Computed values

Within WC, MgTlInSnS4 (space group I222) (remark: doubtful: it includes the strain energy of another functional's geometry) is found to have a formation energy referenced to the I$\bar{4}$2m phases of MgTl$_2$SnS$_4$ and MgIn$_2$SnS$_4$ of 0.801 meV/atom.